1. orthorhombic Au2InSn(100) surface [Pmn21, No. 31], 4.0 Å thick film: DFT (PBEsol) ⟨dNN⟩ 2.779 Å, slab thickness between the outermost nuclei 3.197 Å, shortest interatomic distance 2.777 Å
2. θ-Al2O3 [C2/m], (001) surface, 21.7 Å film: DFT-LDA ⟨dNN⟩ 1.766 Å, slab thickness between the outermost nuclei 20.68 Å, shortest interatomic distance 1.696 Å
3. orthorhombic distrontium copper trioxide (Sr2CuO3) [Immm, No. 71], (001) face, 6.3 Å thick film: DFT (PBE) ⟨dNN⟩ 2.162 Å, slab thickness between the outermost nuclei 3.904 Å, shortest interatomic distance 1.952 Å
4. beta-Sn-type indium monoantimonide(100) surface, 5.8 Å thick film: DFT (PBEsol) ⟨dNN⟩ 3.046 Å, slab thickness between the outermost nuclei 3.597 Å, shortest interatomic distance 3.046 Å